PbCoS₂ [P4/nmm, #129], without spin polarization
functional: GAM
theoretical VBM–CBM gap: 0.00 eV

Cu₂HPSe₄ [P1, #1]
functional: HSE06
theoretical VBM–CBM gap: 1.64 eV

HfTi7O16 [P1], +2% uniaxial strain along [001]
functional: HSEsol
theoretical VBM–CBM gap: 3.88 eV

CsMg₂Cd₂As₃ [Pmmm, #47]
functional: DD-RSH-CAM
theoretical VBM–CBM gap: 1.32 eV